First-principles data

1. La3TlAs (space group P63/mmc): r2SCAN meta-GGA crystallographic density D_x 7.50 g/cc, E_coh 4.23 eV atom⁻¹, total density of states (TDOS) at E_F 0.612 per eV per atom
2. SrAg2MnV2O8 (space group C2/c): r2SCAN+U ΔE_f -2.12 eV atom⁻¹
3. ReBe2 (space group Fd-3m): DFT (PBE) rigidity modulus 167 GPa, Young's modulus 408 GPa
4. CuV4S8 (space group F-43m): DFT (PBEsol) volume per atom 16.1 Å^3/atom